Computed values

Crystal & Symmetry & Method & Result & experiment \\
\hline
V$_{2}$O$_{5}$ & P2$_{1}$/c, no. 14 & r2SCANh & calculated bandgap 2.7 eV & V2O5 (Pmmn): band gap = 2.4 eV \\
Na3InAs2 & Ibam & r2SCAN+rVV10 & magnetization M 0.0 μ_B/atom & - \\